According to r2SCAN+rVV10, the reaction O-B(OMe)2* + H2O → O-B(OH)(OMe)* + MeOH (co-reactant's ligand exchange; following O-H* + B(OMe)3 → O-B(OMe)2* + MeOH; the grafted B is bonded to one O of the surface) on hydroxylated α-cristobalite SiO<sub>2</sub>(101) (single silanols, 4.9 OH/nm²) (periodic cell with a 1.63 nm² cross section) (remark: charges from the smooth valence density) has a Bader charge on the reacting B atom in the transition state of 2.41 e.